Calculated properties

| Compound | Case | Method | Remark | Cu 2p3/2 core-level binding energy (CLBE, Fermi-level reference, aligned to one measured peak) [eV] | XPS chemical shift of Cu 2p3/2 from the substrate component [eV] |
|---|---|---|---|---|---|
| bare Cu(111) | surface Cu atom (bonded to 9 Cu, and to Cl of the adsorbate; level with the adsorbate-free surface's top heavy atom; one of 8 alike) beside the adsorbed product of the step MoCl4* → MoCl3* + Cl* (earlier: MoCl5 dissociates at its bond to Cl), coverage 1.14 per nm² | PBEsol ΔSCF on r2SCAN+rVV10 geometries | its lab check passed, but had no case like this; the product may have lower forms | 932.62 | -0.19 |